DFT results

1. reaction MoCl5(g) + 13/4 SiH4(g) → MoSi2(s) + 5/4 SiCl4(g) + 13/2 H2(g): RPBE//rev-vdW-DF2 (remark: this method missed its lab check, putting depositions too far uphill) reaction energy without zero-point or thermal corrections -4.35 eV, thermodynamic driving force as ΔG of reaction at 200 °C, each gas at 1 bar -6.00 eV, thermodynamic driving force as ΔG of reaction at 300 °C, each gas at 1 bar -6.30 eV, thermodynamic driving force as ΔG of reaction at 400 °C, each gas at 1 bar -6.62 eV
2. reaction Mo(PhMe)2(g) + 14 HCOOH(g) → Mo(s) + 28 CO(g) + 22 H2(g): RPBE//rev-vdW-DF2 (remark: this method missed its lab check, putting depositions too far uphill) reaction energy without zero-point or thermal corrections 29.00 eV, thermodynamic driving force as ΔG of reaction at 200 °C, each gas at 1 bar -0.15 eV, thermodynamic driving force as ΔG of reaction at 300 °C, each gas at 1 bar -5.02 eV, thermodynamic driving force as ΔG of reaction at 400 °C, each gas at 1 bar -9.93 eV
3. reaction TiF4(g) + 5/2 [AlI3]2(g) + 13/2 H2(g) → Al3Ti(s) + 2 AlF2I(g) + 13 HI(g): optB88-vdW//rev-vdW-DF2 (remark: this method missed its lab check, putting depositions too far uphill) reaction energy without zero-point or thermal corrections 14.35 eV, thermodynamic driving force as ΔG of reaction at 200 °C, each gas at 1 bar 10.21 eV, thermodynamic driving force as ΔG of reaction at 300 °C, each gas at 1 bar 9.45 eV, thermodynamic driving force as ΔG of reaction at 400 °C, each gas at 1 bar 8.70 eV
4. the reaction IrCp(CO)2(g) + 5/2 N2H4(g) → Ir(s) + 5 HCN(g) + 2 CO(g) + 5 H2(g): optB88-vdW//rev-vdW-DF2 (remark: this method missed its lab check, putting depositions too far uphill) reaction energy without zero-point or thermal corrections 5.92 eV, thermodynamic driving force as ΔG of reaction at 200 °C, each gas at 1 bar -1.34 eV, thermodynamic driving force as ΔG of reaction at 300 °C, each gas at 1 bar -2.53 eV, thermodynamic driving force as ΔG of reaction at 400 °C, each gas at 1 bar -3.74 eV